First-principles data

α-cristobalite SiO2(101) with 4.9 single silanols per nm², etch step (*O)3Si(OH) + H3PO4(g) → (*O)2Si(OH)(OPO(OH)2) + *OH (H3PO4 breaking the Si-O back bond), 1.63 nm² cell / r2SCAN+rVV10 (remark: this method missed its lab check on barriers) / activation barrier (from the adsorbed state): 1.30 eV / transition-state energy (relative to the separated reactants): -0.05 eV / reverse barrier: 0.08 eV / overall barrier (largest rise from any state to a later one): 1.30 eV
Si(100)-(2×1), with one Cl on each dimer atom, etch step (*O)(*Si)(*SiCl)SiCl + Cl2(g) → (*O)(*Si)SiCl2 + *SiCl2 (Cl2 breaking the Si-Si dimer bond; O inserted in one of its back bonds), 1.18 nm² cell / rev-vdW-DF2//r2SCAN+rVV10 (remark: r2SCAN+rVV10 missed its lab check on barriers; a lower path may exist) / activation barrier (from the adsorbed state): 0.46 eV / transition-state energy (relative to the separated reactants): 0.25 eV / overall barrier (largest rise from any state to a later one): 0.46 eV